Calculated properties

When CH3CHC adsorbed on Al/Cu-terminated θ-CuAl2 (101) slab is calculated with rev-vdW-DF2, the shortest bond from adsorbate C to surface Al is 1.99 Å, the shortest bond from adsorbate C to surface Cu is 2.10 Å, the longest C-C bond length within the adsorbate is 1.50 Å and the C-H bond length within the adsorbate is 1.10 Å.